First-principles data

| compound | symmetry | case | theory | a [Å] | b [Å] | lattice parameter c [Å] | avg. dopant–NN distance [Å] | relative variation of the volume per atom [%] |
|---|---|---|---|---|---|---|---|---|
| Sr$_{2}$GeAsSb | P$\bar{1}$ | gold incorporated on the germanium sublattice, 1 in 6 | GGA-PBEsol | 4.422 | 7.376 | 9.749 | 2.491 | -0.517 |